PBE gives Ti4NiPt3Si4 in P-43m a density of 7.977 g/cm³, a mean distance to the nearest neighbour of 2.470 Å, a lattice constant a of 5.822 Å, a mean distance from Ni to its 8 nearest neighbours of 2.451 Å and a mean distance from Pt to its 8 nearest neighbours of 2.545 Å.
PBEsol predicts that aragonite-type PbCO3(010) surface (slab thickness = 10.5 Å) has an electron affinity of 3.39 eV.
PBEsol gives a thin (001)-oriented layer of Al3Ru2 (~7 Å thick, outermost Al replaced by Cu) a work function of 4.82 eV.
PBEsol gives Ga substituting for C (Ga_C) in ordered Zn0.5Cd0.5CO3 in R-3 (12.5% Ga doping) a calculated widest gap near the Fermi level of 2.901 eV and a calculated gap between filled and empty levels of 0.000 eV.
PBE0 gives Pb substituting for Ga (Pb_Ga) in ordered Sc0.5Ga0.5N in R-3m (site fraction 1/7) a calculated gap between filled and empty levels of 1.671 eV, a net spin moment of the cell of 1 μB and a largest spin moment on one atom of 0.284 μB.
r2SCAN predicts that PtRb2I6(111) surface in Fm-3m (slab thickness = 6.4 Å) has an electron affinity of 4.61 eV.
optB88-vdW gives ordered Hf0.5Ti0.5NBr0.25Cl0.75 in Pm (remark: doubtful) a mean electron mass of 0.56 electron masses.
PBE predicts that L11 CuNi has a density of states within about 0.2 eV of the Fermi level of 0.886 states/eV per atom, a mean Fermi velocity of 3.412 10⁵ m/s, a spin polarisation near the Fermi level of -24.66 % and a largest spin moment on one atom of 0.192 μB.
PBE gives PbTiSrBaO6 in Cm (remark: doubtful) a hole mass (harmonic mean over directions) of 2.280 m_e.
PBEsol predicts that a thin (110)-oriented layer of CoSi2 (thickness: approx. 9 Å) has a lattice constant a of 3.756 Å, a lattice constant b of 5.312 Å, a mean distance to the nearest neighbour of 2.292 Å and a height between the outermost atoms of 7.567 Å.
PBEsol0 gives Sb substituting for Ti in TiSnS4 in P-3m1 (1 in 4) a calculated widest gap near the Fermi level of 0.264 eV and a calculated gap between filled and empty levels of 0.000 eV.
SevenNet-0 (machine-learned potential) predicts that GaAlZnSe4 in I-4 has a shear modulus (Hill average) of 20.29 GPa, a Young's modulus (Hill average) of 51.49 GPa, an elastic constant C11 of 53.29 GPa, an elastic constant C12 of 27.86 GPa, an elastic constant C13 of 28.96 GPa and an elastic constant C33 of 55.94 GPa.
PBE predicts that ordered AgAl0.25In0.75 in P-6m2 has a density of 8.171 g/cm³, a mean distance to the nearest neighbour of 2.892 Å, a lattice constant a of 6.444 Å, a lattice constant c of 4.538 Å, a mean distance from Al to its 12 nearest neighbours of 3.030 Å and a mean distance from In to its 12 nearest neighbours of 3.096 Å.
PBEsol gives CoIr in C2/m a lowest optical phonon at the zone centre (negative if imaginary) of 117.8 cm⁻¹.
PBE gives the (110) surface of white tin (Sn) (slab thickness = 12.6 Å) a work function of 4.32 eV. Measurements on Sn (I41/amd) find a work function of 4.5 eV.
PBEsol gives a neutral P vacancy (V_P) (site 1 of 6) in Al3Ga2InP6 in Cm (36-atom supercell) (remark: doubtful: the moment doesn't fit the electron count, so bands are partly filled on this k-mesh) a calculated widest gap near the Fermi level of 0.725 eV and a calculated gap between filled and empty levels of 0.000 eV.
PBEsol+D3 predicts that zinc blende SiC(110) surface (d_slab = 4.6 Å, hydrogen termination) has a calculated smallest direct gap of 2.831 eV. Experimentally, bulk SiC (cubic, F-43m) has a smallest direct gap of 6.0 eV (300 K).
HSEsol gives ordered Ge1.5Sn0.5SiN4 in C2 (remark: doubtful: it includes the strain energy of another functional's geometry) an energy of mixing from Ge3Si3N8 and Ge3Sn3N8 in the C2 structure of 16.11 meV/atom.
r2SCAN gives the (100) surface of TiO2-II in Pbcn (6.8 Å film) an ionization potential of 8.14 eV. Experiment gives TiO2 (anatase, I41/amd) an ionisation energy of 7.3 eV (valence band maximum relative to vacuum).
PBE predicts that Ti2PbSrO6 in Pmm2 has a lattice constant a of 3.815 Å, a lattice constant b of 7.671 Å and a lattice constant c of 4.748 Å.
LDA gives a sheet of In3GaTe4 in Pm (3 layers) a mean electron mass of 0.12 electron masses.
LDA predicts that cuprite Cu2O(111) surface (slab thickness = 4.9 Å) has an electron affinity of 4.28 eV. In experiments on Cu2O (cuprite, Pn-3m), the electron affinity is 3.1 eV (300 K, approximate).
MACE-MPA-0 (machine-learned potential) predicts that Hf4ScN5(001) surface in I4/m (slab thickness = 6.8 Å) has a surface energy of 1.47 J/m².
PBEsol gives hcp Tc(10-10) surface in P6_3/mmc (slab thickness = 7.1 Å) a mean distance to the nearest neighbour of 2.635 Å, a distance between the film's outermost nuclei of 5.298 Å and a shortest distance between two atoms of 2.621 Å.
PBE gives Al2ZnO4 in I4_1/amd a calculated widest gap near the Fermi level of 3.838 eV and a calculated gap between filled and empty levels of 3.838 eV.
HSE06@PBE gives the (100) surface of InAl2P3 in I-4m2 (5.9 Å film) an electron affinity of 4.80 eV.
LAK gives Se substituting for Sb in zinc-blende InSb in F-43m (1 in 16) (remark: doubtful: it includes the strain energy of another functional's geometry) a substitution energy of -0.42 eV.
PBE predicts that ordered MgAl0.5In0.5PO5 in P2_1 (remark: doubtful: it includes the strain energy of another functional's geometry) has an energy of mixing from MgAlPO5 and MgInPO5 in the P21/c structure of 13.43 meV/atom.
rVV10 gives a nanosheet of Ge2NBr in Pmn2_1 (2L) a calculated smallest direct gap of 1.179 eV.
PBE gives Hg(001) surface in Im-3m (slab thickness = 5.7 Å) a surface energy of 0.08 J/m².
SCAN predicts that a neutral Ge vacancy (V_Ge) (14-fold site) in W2Ge3 in I4/mmm (Ge-rich environment, 25 atoms per supercell) (remark: doubtful: it includes the strain energy of another functional's geometry) has a defect formation energy of 1.67 eV.
PET-OMat-S (machine-learned potential) predicts that δ-SnAu(11-20) surface (slab thickness = 6.5 Å) has a surface energy of 0.61 J/m².